Computed values

Task: estimate the ωB97X-D3(BJ) result for gaseous SiCp⁺ (singlet, cation of: (cyclopentadienyl)silicon).
Answer: zero point energy (ZPE) 2.343 eV

Q: What does DD-r2SCAN give for rhenium replacing zirconium in baddeleyite (zirconium(IV) oxide) (minimum-energy configuration at every charge state) (remark: the supercell may bias an open shell's anisotropy; not checked against measurements)?
A: The algebraically smallest eigenvalue of Pij, the elastic dipole tensor, in the 0 charge state (positive if the crystal expands) is -8.5 eV, the intermediate eigenvalue of the elastic dipole tensor in charge state 0 (positive for lattice expansion) is -0.5 eV and the maximum eigenvalue of the elastic dipole tensor Pij for q = 0 (positive = expansive) is 3.8 eV.

Task: estimate the HSE06 ΔSCF on r2SCAN+rVV10 geometries result for a Hf atom (in C12H29HfN3; bonded to 3 N, and to 2 O of the surface) of the adsorbed product of the step O-Hf(NEt2)3* + H → O-Hf(NEt2)2(NEtCHMe)* + H2 (earlier: Hf(NEt2)4 binds at O-H and loses NEt2 as HNEt2) on α-cristobalite SiO2(101) slab with single (Q3) silanols at a coverage of 4.9 nm⁻² (at a coverage of 0.61/nm²) (remark: not checked against measurements; the product may have lower forms; less sure for a transition metal in a compound).
Answer: core-level Hf 4f7/2 binding-energy shift (relative to Hf bonded to 4 N in gaseous Hf(NEt2)4) 0.77 eV

Q: What does ωB97M-V//r2SCAN+rVV10 give for (3-aminopropyl)triethoxysilane adsorbed on 4H-SiC(0001), with one OH on each top Si atom (molecular adsorbate, areal density 0.56 nm⁻²) (remark: not checked against measurements; an idealized termination)?
A: The adsorption energy, negative when adsorption is favourable is -1.24 eV.

Q: What does r2SCAN+rVV10 give for a free-standing (-101) film of 8 cation layers cut from monoclinic (P21/c) HfO2 (with 3 H2O taken up on each face per 35 Å² cell) (remark: not checked against measurements; sensitive to the arrangement of H)?
A: The effective coordination number in cation layer 1, counted from the surface with the higher vacuum level is 6.8, the effective coordination number in cation layer 2, counted from the surface with the higher vacuum level is 6.7, the effective coordination number in cation layer 3, counted from the surface with the higher vacuum level is 6.8, the effective coordination number in cation layer 4, counted from the surface with the higher vacuum level is 6.7, the effective coordination number in cation layer 5, counted from the surface with the higher vacuum level is 6.7 and the effective coordination number in cation layer 6, counted from the surface with the higher vacuum level is 6.7.

Task: estimate the CCSD(T)//ωB97X-D3(BJ) result for the gas-phase dissociative electron attachment e⁻ + SiH2I2 → SiH2I⁻ + I (remark: not checked against measurements).
Answer: thermodynamic threshold energy at 0 K 0.82 eV

Q: What does rev-vdW-DF2 give for CH3O adlayer on Si-terminated CoSi2(111) (supercell area of 1.12 nm²) (remark: the surface itself rearranges; the thin slab's top layer has slid)?
A: The eΦ at an adsorbate coverage of 6.3 per nm² is 4.08 eV, the average QTAIM (Bader) charge per adsorbate at 6.3 nm⁻² is -0.81 e, the eΦ at an adsorbate coverage of 8.1 per nm² is 3.91 eV, the average QTAIM (Bader) charge per adsorbate at 8.1 nm⁻² is -0.80 e, the eΦ at an adsorbate coverage of 9.0 per nm² is 3.66 eV and the average QTAIM (Bader) charge per adsorbate at 9.0 nm⁻² is -0.80 e.

Task: estimate the B2GP-PLYP-D3(BJ)//ωB97X-D3(BJ) result for the gas-phase dissociative ionization e⁻ + MoPhF5 → MoF5 + Ph⁺ + 2 e⁻ (remark: not checked against measurements).
Answer: thermodynamic threshold energy at 0 K 9.82 eV

Task: estimate the DD-PBE0 on HSE06 geometries result for manganese replacing zinc in zinc monoxide (charge +2, spin 3/2, about Cs symmetry, nucleus: Zn with 4 O at 1.93 to 2.15 Å, 3.27 Å from the atom with the most spin).
Answer: ⁶⁷Zn electric quadrupole coupling e²qQ/h 31.5 MHz and integrated spin magnetization in the atom's Voronoi volume 0.002 electrons

Q: What does HSE06 on r2SCAN geometries give for an O atom (bonded to 2 Ga and 1 Zn; 3.40 Å from the defect) at an O vacancy holding two H (charge 0; as two H on metals; the missing O was bonded to 3 Ga; nearest metals Ga at 1.9 Å, Ga at 2.0 Å, Ga at 2.4 Å, Ga at 3.3 Å and Ga at 3.4 Å) in amorphous Ga-Zn oxide (Ga:Zn = 2:1) (remark: such values missed their lab check; a learned potential made the glass)?
A: The ¹⁷O C_Q is 6.57 MHz.

Task: estimate the harmonic transition-state theory on RPBE//rev-vdW-DF2 result for Cp(ads) → cyclo[CCHCHCHCH](ads) + H(ads) on CoAl(110) (Al/Co termination).
Answer: log10 of the forward rate constant in s⁻¹ at 200 °C 7.9, log10 of the forward rate constant in s⁻¹ at 300 °C 8.9, log10 of the forward rate constant in s⁻¹ at 400 °C 9.7 and log10 of the reverse rate coefficient in s⁻¹ per surface site at 300 °C, for unit coverages of the reacting species 9.0

Q: What does ωB97M-V/SMD//B3LYP-D4 give for the aqueous cleavage of the Si-C bond of SiF-CH2 at a corner of the cage Si4(CH2)6, whose other corners bear H (a cluster model of SiC) by F⁻ (associative pathway, 3 additional explicit waters, etchant concentration 1 mol/L) (remark: this method missed its lab check)?
A: The activation free energy at 25 °C (largest rise from the reactants or any earlier minimum) is 164.7 kJ/mol, the per-bond log10 TST rate (rate in s⁻¹) for 1 M etchant at T = 25 °C is -16.1 and the log10 of the dilute-limit bimolecular TST rate constant per bond in M⁻¹ s⁻¹ at 25 °C is -16.1.